First-principles data

formula & space group & method & density of states within about 0.2 eV of the Fermi level [states/eV per atom] \\
\hline
VTaGe & P4/nmm, No. 129 & r2SCAN+SOC & 0.549 \\